DFT results

Crystal & Symmetry & System & Method & Remark & Result \\
\hline
MgZnS2 & P3m1 & (11-20) surface, 9.7 Å film & r2SCAN+rVV10 & - & electron affinity 3.1 eV \\
TiIrAl3 & Pm-3m, cubic & neutral antisite Ir on the Ti sublattice, 30-atom supercell & r2SCAN meta-GGA & - & mean outward shift of the defect site's first shell of neighbours -0.052 Å; largest shift of a host atom 0.142 Å \\
Mg8Bi & I4/mmm, tetragonal & neutral vacancy on the Bi sublattice, 72-atom supercell, Mg-rich conditions & HSE06 hybrid DFT & doubtful: it includes the strain energy of another functional's geometry & formation energy 1.3 eV \\
CoCu2 & P2/m & (110) surface, 8.5 Å film & PET-OMat-S (machine-learned potential) & - & surface energy 1.9 J/m² \\
(11-20) Zr2NiP2 surface & P63/mmc, hexagonal & 7.5-Å-thick slab & GGA-PBEsol & - & work function 4.0 eV \\
(100) Ti2IrO5 surface & C2/m, monoclinic & 9.6-Å-thick slab & r2SCAN meta-GGA & - & net magnetic moment 0.0 μB per atom \\
Mg2ZnN2 & C2/m, monoclinic & neutral interstitial Cu, 40-atom simulation cell, with respect to the elemental phases & GGA-PBEsol & - & formation energy 1.9 eV \\
Co3Te4 & R-3m, rhombohedral & neutral vacancy on the Te sublattice (site 2 of 2), 28-atom supercell & rVV10 & - & mean outward shift of the defect site's first shell of neighbours 0.136 Å; largest shift of a host atom 0.424 Å \\